Calculations on one impact of a neutral 50 eV Ar atom on amorphous SiO<sub>2</sub> (1.4 free OH nm⁻²) (off-normal angle 30°, line of incidence missing O at 0.6 Å below the top by 1.65 Å and Si at 1.2 Å below the top by 1.90 Å, substrate at 0 K) with r²SCAN molecular dynamics (remark: one trajectory, not a mean; a learned potential made the glass) yield a kinetic energy of the atoms that stay (at the run's end, after 416 fs) of 9.32 eV, a gain in potential energy (at the run's end, after 416 fs) of 14.09 eV and an energy carried off by the damping that stands for the surrounding solid (at the run's end, after 416 fs) of 25.79 eV. Calculations on one impact of a neutral 5 eV Cl atom on Si(100)-(2×1), with one F on each dimer atom (incident along the normal, aimed at a point 0.1 Å from the highest Si atom, on a line that passes 0.59 Å from F 1.5 Å above the top and 0.10 Å from Si at the top, slab at 0 K) with r²SCAN molecular dynamics (remark: one trajectory, not a mean) yield a kinetic energy of the atoms that stay (at the run's end, after 390 fs) of 3.08 eV, a gain in potential energy (at the run's end, after 390 fs) of 0.99 eV and an energy carried off by the damping that stands for the surrounding solid (at the run's end, after 390 fs) of 1.02 eV.